{"formula": "LiAgTa2O6", "sg": "R32", "xc": "r²SCAN", "remark": "doubtful: the cell and its end members may not have kept one structure", "mixing enthalpy with respect to R-3c AgTaO3 and R-3c LiTaO3 [meV per atom]": 26.61}